DFT results

We ran DFT (PBE) on Zr substituting for Ti in Ti2CoNiSi8 [Cmmm] (1 in 4) and found that its lattice parameter a is 7.155 Å, its lattice constant b is 14.11 Å, its lattice constant c is 3.578 Å, its ⟨d⟩ from the doped site to its 8 NNs is 2.738 Å and its volumetric strain based on volume per atom is 1.868 %.

We ran DFT (PBEsol) on Cd<sub>Li</sub> in gamma-AlLiO<sub>2</sub> (12.5% Cd doping) and found that its lattice parameter a is 5.252 Å, its lattice constant c is 6.396 Å, its ⟨d⟩ from the doped site to its 4 NNs is 2.294 Å and its volumetric strain based on volume per atom is 5.200 %.

We ran DFT (PBEsol) on Sb<sub>Ge</sub> (next to 3 Sn and 3 Zr) in ordered ZrGe<sub>0.75</sub>Sn<sub>0.25</sub> [P3m1] (+2.4% biaxial strain in the (0001) plane (indexed on the ordered cell), 16.7% Sb doping) and found that its lattice parameter a is 3.654 Å, its lattice constant c is 15.45 Å, its ⟨d⟩ from the doped site to its 6 NNs is 2.911 Å and its volumetric strain based on volume per atom is 1.951 %.

When Zn<sub>In</sub> in In [I4/mmm] (1 out of 27) is calculated with DFT (r2SCAN) (remark: doubtful: the k-mesh, or the interpolation on it, may be too coarse), the lattice parameter a is 3.410 Å and the lattice constant c is 4.453 Å.

When Cl substituting for S (site 4 of 5) in Ti2Sn2S5Te3 [Pm] (10% Cl) is calculated with PBE+D3(BJ), the lattice parameter a is 6.566 Å, the lattice constant b is 3.630 Å, the lattice constant c is 12.20 Å, the ⟨d⟩ from the doped site to its 3 NNs is 2.724 Å and the volumetric strain based on volume per atom is 2.081 %.

Experiment gives AlNb2C (P63/mmc) a = 3.107, c = 13.888 Å (polycrystal, aluminium-poor samples). When 211 MAX phase AlNb<sub>2</sub>C is calculated with DFT (PBE), the lattice parameter a is 3.118 Å and the lattice constant c is 13.94 Å.

When Cl<sub>Se</sub> (site 1 of 2) in ordered CuInS<sub>0.5</sub>Se<sub>1.5</sub> [C2] (16.7% Cl doping) is calculated with DFT-LDA, the lattice parameter a is 12.87 Å, the lattice constant b is 5.626 Å, the lattice constant c is 5.668 Å, the ⟨d⟩ from the doped site to its 4 NNs is 2.597 Å and the volumetric strain based on volume per atom is 1.197 %.

We ran DFT (PBEsol) on an atomically thin sheet of SnS<sub>2</sub> and found that its lattice parameter a is 3.646 Å and its thickness d from the bottommost to the topmost atom is 2.948 Å.

We ran DFT (PBEsol) on K<sub>Cs</sub> in LaCsSi<sub>4</sub> [C222<sub>1</sub>] (12.5% K doping) and found that its lattice parameter a is 9.238 Å, its lattice constant b is 9.570 Å, its lattice constant c is 6.433 Å, its ⟨d⟩ from the doped site to its 20 NNs is 3.679 Å and its volumetric strain based on volume per atom is -0.580 %.

We ran DFT (r2SCAN) on a cadmium dopant on a zinc site (Cd_{Zn}) (site 2 of 2) in Hf1 O6 Sn1 Zn2 [R3] (1 of 8 replaced) and found that its lattice parameter a is 5.310 Å, its lattice constant c is 14.21 Å, its ⟨d⟩ from the doped site to its 3 NNs is 2.162 Å and its volumetric strain based on volume per atom is 1.486 %.

When N substituting for O (4-fold site) in Ba2ZrPbO6 [I4/m] (16.7% N) is calculated with DFT (r2SCAN), the lattice parameter a is 6.040 Å, the lattice constant c is 8.562 Å, the ⟨d⟩ from the doped site to its 2 NNs is 2.178 Å and the volumetric strain based on volume per atom is 2.357 %.

When Fe2Co3 [I4/mmm] is calculated with DFT (PBE), the lattice parameter a is 2.832 Å, the lattice constant c is 14.17 Å, the crystal density is 8.431 g cm⁻³, the average distance from each atom to its closest neighbor is 2.431 Å and the min. internuclear distance is 2.423 Å.